When GaSc$_{3}$O$_{6}$ (R$\bar{3}$) (temperature: 300, mass of: Ga, mass: 45.0) is calculated with Boltzmann equation in the hybrid HSE06, with Ga's mass set to 45, the HSE06 Boltzmann-transport mean phonon thermal conductivity at 300 K with mass substitution on one element is 13.76 W m-1 K-1, the lattice thermal conductivity along the most conductive direction at 300 K from the Boltzmann transport equation (HSE06, atomic mass of one element changed) is 14.19 W m-1 K-1, the HSE06 Boltzmann-transport lattice thermal conductivity κ$_{l}$ along the poorest-conducting direction at 300 K after mass substitution on one element is 12.91 W m-1 K-1, the lattice thermal conductivity anisotropy ratio κ$_{max}$/κ$_{min}$ at 300 K (BTE, HSE06, one element's mass changed) is 1.10, the isotopically pure κ$_{lat}$ at 300 K (orientational average, phonon BTE, HSE06, mass substitution on one element) is 13.78 W m-1 K-1 and the mean relative phonon linewidth at 300 K (BTE, HSE06, one element's mass changed) is 1.50 %.